1. Al3NiCo2 (P4/mmm): DFT (LDA) density of states within about 0.2 eV of the Fermi level 0.608 states/eV per atom
2. Fe2CrV (F-43m), (110) slab, thickness t = 6.0 Å: DFT-r2SCAN (remark: doubtful) density of states within about 0.2 eV of the Fermi level 1.119 states/eV per atom, spin polarisation near the Fermi level 4.71 %, largest spin moment on one atom 2.503 μB
3. In2RhIr (Fm-3m): DFT-r2SCAN density of states within about 0.2 eV of the Fermi level 0.543 states/eV per atom, mean Fermi velocity 4.103 10⁵ m/s
4. ordered Ba0.5Sr0.5Au2, (100)-oriented slab, ~7 Å thick ({11-20} of the parent hexagonal lattice), outermost Au replaced by Cu: vdW-DF-C09 density of states within about 0.2 eV of the Fermi level 0.378 states/eV per atom
5. La3Ir3Ga2 (Cmcm), (110) surface, 7.8 Å film: mBEEF density of states within about 0.2 eV of the Fermi level 0.639 states/eV per atom
6. U2W (I4/mmm): r²SCAN+SOC density of states within about 0.2 eV of the Fermi level 2.165 states/eV per atom, mean Fermi velocity 2.135 10⁵ m/s
7. AlB2-type tantalum diboride (P6/mmm): DFT-PBEsol density of states within about 0.2 eV of the Fermi level 0.326 states/eV per atom, mean Fermi velocity 8.900 10⁵ m/s
8. Al2AgZr2 (P4/mbm), (100) slab, thickness t = 9.9 Å: HISS density of states within about 0.2 eV of the Fermi level 0.465 states/eV per atom
9. Co2ErSi2 (I4/mmm): PBEsol+SOC density of states within about 0.2 eV of the Fermi level 1.397 states/eV per atom, largest spin moment on one atom 2.441 μB, largest orbital moment on one atom, in size 3.190 μB
10. Cu2RhHf3 (P4/mmm): HSE12 density of states within about 0.2 eV of the Fermi level 0.663 states/eV per atom
11. Ni2CoMo, (001)-oriented slab, thickness ≈ 8 Å, indexed as {0001} in the underlying hexagonal cell, Pt substituted for the outermost Co: DFT-PBEsol density of states within about 0.2 eV of the Fermi level 0.802 states/eV per atom
12. GaMnV (I4mm): DFT-HSE06 density of states within about 0.2 eV of the Fermi level 0.583 states/eV per atom, mean Fermi velocity 4.063 10⁵ m/s
13. GaY2Te (R-3m), (11-20) slab, thickness t = 10.1 Å: DFT-r2SCAN density of states within about 0.2 eV of the Fermi level 0.593 states/eV per atom
14. Zn6Ag5Au (Cmmm), (010) slab, thickness t = 13.1 Å: DFT-r2SCAN density of states within about 0.2 eV of the Fermi level 0.290 states/eV per atom
15. La2Rh2Pd (P4/mbm), (100) surface, 7.4 Å film: r²SCAN+SOC density of states within about 0.2 eV of the Fermi level 0.324 states/eV per atom
16. Sc4Te4Se (C2/m): DFT-r2SCAN density of states within about 0.2 eV of the Fermi level 0.448 states/eV per atom
17. ThZn4 (I4/mmm): DFT-r2SCAN density of states within about 0.2 eV of the Fermi level 0.457 states/eV per atom
18. Ir2Mg2Sr, (100)-oriented slab, film thickness ~11 Å, plane indexed on the ordered lattice, Ru replacing the outermost Ir atoms: DFT-PBEsol density of states within about 0.2 eV of the Fermi level 0.705 states/eV per atom, spin polarisation near the Fermi level -17.22 %, largest spin moment on one atom 0.884 μB
19. Nb2Hf2CN2 (Imm2), (100) slab, thickness t = 4.4 Å: HSE03 density of states within about 0.2 eV of the Fermi level 0.303 states/eV per atom
20. CuO2Br (R-3m), (11-20) slab, thickness t = 9.4 Å: HISS density of states within about 0.2 eV of the Fermi level 0.076 states/eV per atom, spin polarisation near the Fermi level 43.70 %, largest spin moment on one atom 1.022 μB
21. cobalt diselenide (CoSe2), (001)-oriented slab, around 10 Å in thickness: DFT-r2SCAN density of states within about 0.2 eV of the Fermi level 0.740 states/eV per atom
22. CuAl2-type In2Ag: r²SCAN+SOC density of states within about 0.2 eV of the Fermi level 0.389 states/eV per atom
23. ordered SrMg0.8Zn0.2 (P4/mmm), (101) slab, thickness t = 11.9 Å: BEEF-vdW density of states within about 0.2 eV of the Fermi level 0.983 states/eV per atom
24. Sc2HfZn6 (P6/mmm): optB88-vdW density of states within about 0.2 eV of the Fermi level 0.740 states/eV per atom